Simulation summary

compound, theory, remark, hole barrier from the lower sheet into the upper [eV]
vertical PdS₂/HfSSe heterostructure of monolayers, r²SCAN+rVV10 with HSE06 band edges, this method failed a lab check: barrier for holes, 0.0317